First-principles data

PdO (palladium monoxide) (P6_3mc) by MACE-MPA-0 (machine-learned potential) → ΔE relative to P42/mmc 441.5 meV atom⁻¹